PBEsol on HSE06 geometries run on ferroelectric orthorhombic HfO2, tungsten-on-hafnium substitution, charge -1, spin 3/2, about C1 symmetry, nucleus: W with 6 O at 2.07 to 2.23 Å, part of the defect and with the most spin (remark: transition-metal guests' couplings missed their lab check; much of the isotropic part may be the PAW potential's error; the PAW potential made test molecules' isotropic parts too large; the electron may be partly the host's own; the orbital term is left out, and may be large; the isotropic part lacks core polarization) finished: isotropic ¹⁸³W hyperfine coupling a = -82.0 MHz